* H-terminated Si(001)-(2×1) under −3.0% in-plane strain, reaction SiCl2(g) + H* → SiHCl2* (insertion in a surface bond) at a surface Si atom, 2.22 nm² simulation cell: transition-state theory on ωB97M-V//r2SCAN+rVV10 (remark: not checked against measurements) log k (base 10, s⁻¹) referenced to the adsorbed state, T = 800 °C 9.1, log k (base 10, s⁻¹) referenced to the adsorbed state, T = 1000 °C 9.6